monoclinic Ag<sub>8</sub>InGa<sub>4</sub> in C2/m
functional: r²SCAN
ε″ (interband, 0.5 eV): 136
ε″ (interband, 0.75 eV): 89
ε″ (interband, 1 eV): 53
ε″ (interband, 1.25 eV): 32
ε″ (interband, 1.5 eV): 24
ε″ (interband, 2 eV): 16